{"compound": "copper iodate(001) surface", "space_group": "No. 11", "system": "outermost layer 2 O, subsurface I", "method": "r2SCAN+rVV10", "energy per unit area to cleave the crystal [meV Å⁻²]": 40.3, "tensile surface stress τ averaged over in-plane directions [N/m]": 0.1}
{"compound": "lithium hydrogen sulfate(100) surface", "space_group": "No. 14", "system": "outermost layer H, subsurface O and S", "method": "r2SCAN+rVV10", "energy per unit area to cleave the crystal [meV Å⁻²]": 38.0, "depth of empty surface states below the conduction band minimum [eV]": 0.40, "tensile surface stress τ averaged over in-plane directions [N/m]": 0.2}
{"compound": "ZrSeS₂(001) surface", "space_group": "No. 11", "system": "outermost layer 2 S, subsurface Zr", "method": "r2SCAN+rVV10", "energy per unit area to cleave the crystal [meV Å⁻²]": 20.2, "tensile surface stress τ averaged over in-plane directions [N/m]": 0.0}
{"compound": "CoGeTe₃(0001) surface", "space_group": "No. 148", "system": "outermost layer 3 Te, subsurface Ge", "method": "r2SCAN+rVV10", "energy per unit area to cleave the crystal [meV Å⁻²]": 21.3, "tensile surface stress τ averaged over in-plane directions [N/m]": 0.2}
{"compound": "SiAs2Te4", "space_group": "R-3m", "system": "(0001) surface, ending in Te over As", "method": "r2SCAN+rVV10", "energy per unit area to cleave the crystal [meV Å⁻²]": 23.0, "tensile surface stress τ averaged over in-plane directions [N/m]": 0.4}
{"compound": "Mn2TaSe6", "space_group": "C2/m", "system": "(20-1) surface, ending in 2 Se over Se", "method": "r2SCAN+rVV10", "energy per unit area to cleave the crystal [meV Å⁻²]": 23.1, "tensile surface stress τ averaged over in-plane directions [N/m]": 0.1}
{"compound": "CoPO₃F·3H₂O(010) surface", "space_group": "No. 2", "system": "outermost layer H, subsurface H and F", "method": "r2SCAN+U+rVV10", "energy per unit area to cleave the crystal [meV Å⁻²]": 33.8, "tensile surface stress τ averaged over in-plane directions [N/m]": 0.2}
{"compound": "CuC₅N₂H₅I(011) surface", "space_group": "No. 2", "system": "outermost layer H, subsurface H and H", "method": "r2SCAN+rVV10", "energy per unit area to cleave the crystal [meV Å⁻²]": 15.0, "tensile surface stress τ averaged over in-plane directions [N/m]": 0.1}
{"compound": "AgC2S2O6F6", "space_group": "P-1", "system": "(001) surface, ending in 2 F over F", "method": "r2SCAN+rVV10", "energy per unit area to cleave the crystal [meV Å⁻²]": 10.0, "tensile surface stress τ averaged over in-plane directions [N/m]": 0.0}
{"compound": "Zr2PS2", "space_group": "R-3m", "system": "(0001) surface, ending in S over Zr", "method": "r2SCAN+rVV10", "energy per unit area to cleave the crystal [meV Å⁻²]": 21.6, "tensile surface stress τ averaged over in-plane directions [N/m]": 0.0}
{"compound": "W2N3", "space_group": "P63/mmc", "system": "(0001) surface, ending in N over W", "method": "r2SCAN+rVV10", "energy per unit area to cleave the crystal [meV Å⁻²]": 33.8, "tensile surface stress τ averaged over in-plane directions [N/m]": 0.1}
{"compound": "NbBS(0001) surface", "space_group": "No. 166", "system": "outermost layer S, subsurface Nb", "method": "r2SCAN+rVV10", "energy per unit area to cleave the crystal [meV Å⁻²]": 25.9, "tensile surface stress τ averaged over in-plane directions [N/m]": 0.0}
{"compound": "anti-PbO-type cobalt(II) selenide(001) surface", "system": "outermost layer Se, subsurface 2 Co", "method": "r2SCAN+rVV10", "energy per unit area to cleave the crystal [meV Å⁻²]": 30.5, "tensile surface stress τ averaged over in-plane directions [N/m]": 0.1}
{"compound": "palladium(II) nitrate(100) surface", "space_group": "No. 14", "system": "outermost layer half a plane of O, subsurface O", "method": "r2SCAN+rVV10", "energy per unit area to cleave the crystal [meV Å⁻²]": 24.9, "tensile surface stress τ averaged over in-plane directions [N/m]": 0.3}
{"compound": "PtSe2", "space_group": "Pbca", "system": "(001) surface, ending in Se over Pt", "method": "r2SCAN+rVV10", "energy per unit area to cleave the crystal [meV Å⁻²]": 26.5, "tensile surface stress τ averaged over in-plane directions [N/m]": 0.2}
{"compound": "WSeS", "space_group": "P-3m1", "system": "(0001) surface, ending in S over W", "method": "r2SCAN+rVV10", "energy per unit area to cleave the crystal [meV Å⁻²]": 24.2, "tensile surface stress τ averaged over in-plane directions [N/m]": 0.0}
{"compound": "1T-VSe2", "space_group": "P-3m1", "system": "(0001) surface, ending in Se over V", "method": "r2SCAN+rVV10", "energy per unit area to cleave the crystal [meV Å⁻²]": 24.1, "tensile surface stress τ averaged over in-plane directions [N/m]": 0.2}
{"compound": "germanium diphosphide(010) surface", "space_group": "No. 55", "system": "outermost layer P, subsurface P and P", "method": "r2SCAN+rVV10", "energy per unit area to cleave the crystal [meV Å⁻²]": 22.2, "tensile surface stress τ averaged over in-plane directions [N/m]": -0.1}
{"compound": "carbon(0001) surface", "space_group": "No. 194", "system": "outermost layer C, subsurface C and C", "method": "r2SCAN+rVV10", "energy per unit area to cleave the crystal [meV Å⁻²]": 22.2, "tensile surface stress τ averaged over in-plane directions [N/m]": 0.0}
{"compound": "Zr2SeS3", "space_group": "C2/m", "system": "(100) surface, ending in Se over 3 S", "method": "r2SCAN+rVV10", "energy per unit area to cleave the crystal [meV Å⁻²]": 17.0, "tensile surface stress τ averaged over in-plane directions [N/m]": 0.0}
{"compound": "zirconium triselenide(001) surface", "space_group": "No. 11", "system": "outermost layer 2 Se, subsurface Zr", "method": "r2SCAN+rVV10", "energy per unit area to cleave the crystal [meV Å⁻²]": 20.9, "tensile surface stress τ averaged over in-plane directions [N/m]": 0.0}
{"compound": "3R-Nb₂CS₂(0001) surface", "system": "outermost layer S, subsurface Nb", "method": "r2SCAN+rVV10", "energy per unit area to cleave the crystal [meV Å⁻²]": 26.3, "tensile surface stress τ averaged over in-plane directions [N/m]": 0.2}
{"compound": "AlAuTe₂(010) surface", "space_group": "No. 72", "system": "outermost layer Te, subsurface AuAl", "method": "r2SCAN+rVV10", "energy per unit area to cleave the crystal [meV Å⁻²]": 22.5, "tensile surface stress τ averaged over in-plane directions [N/m]": 0.4}
{"compound": "1T-hafnium diselenide(0001) surface", "space_group": "No. 164", "system": "outermost layer Se, subsurface Hf", "method": "r2SCAN+rVV10", "energy per unit area to cleave the crystal [meV Å⁻²]": 19.7, "tensile surface stress τ averaged over in-plane directions [N/m]": -0.1}
{"compound": "samarium(III) bromide(010) surface", "space_group": "No. 63", "system": "outermost layer Br, subsurface 2 Br", "method": "r2SCAN+rVV10", "remark": "4f levels left out", "energy per unit area to cleave the crystal [meV Å⁻²]": 16.2, "tensile surface stress τ averaged over in-plane directions [N/m]": 0.1}
{"compound": "HfSe3", "space_group": "Cmcm", "system": "(010) surface, ending in 2 Se over Hf", "method": "r2SCAN+rVV10", "energy per unit area to cleave the crystal [meV Å⁻²]": 19.0, "tensile surface stress τ averaged over in-plane directions [N/m]": 0.0}
{"compound": "triiron tetraselenide(20-1) surface", "space_group": "No. 12", "system": "outermost layer Se, subsurface Se and Fe", "method": "DFT-r2SCAN", "energy per unit area to cleave the crystal [meV Å⁻²]": 6.6, "tensile surface stress τ averaged over in-plane directions [N/m]": 0.1}
{"compound": "stannous oxide(010) surface", "space_group": "No. 31", "system": "outermost layer Sn, subsurface O", "method": "r2SCAN+rVV10", "energy per unit area to cleave the crystal [meV Å⁻²]": 24.2, "tensile surface stress τ averaged over in-plane directions [N/m]": -0.1}
{"compound": "1T'-TaTe2", "space_group": "C2/m", "system": "(20-1) surface, ending in Te over Te and Te", "method": "r2SCAN+rVV10", "energy per unit area to cleave the crystal [meV Å⁻²]": 27.1, "tensile surface stress τ averaged over in-plane directions [N/m]": 0.5}
{"compound": "2H-molybdenum diselenide(0001) surface", "system": "outermost layer Se, subsurface Mo", "method": "r2SCAN+rVV10", "energy per unit area to cleave the crystal [meV Å⁻²]": 24.1, "tensile surface stress τ averaged over in-plane directions [N/m]": 0.0}
{"compound": "Bi₂SeS₂(0001) surface", "space_group": "No. 166", "system": "outermost layer S, subsurface Bi", "method": "r2SCAN+rVV10", "energy per unit area to cleave the crystal [meV Å⁻²]": 17.8, "tensile surface stress τ averaged over in-plane directions [N/m]": 0.1}
{"compound": "As₂Se₂S(0001) surface", "space_group": "No. 166", "system": "outermost layer Se, subsurface As", "method": "r2SCAN+rVV10", "energy per unit area to cleave the crystal [meV Å⁻²]": 21.3, "tensile surface stress τ averaged over in-plane directions [N/m]": 0.2}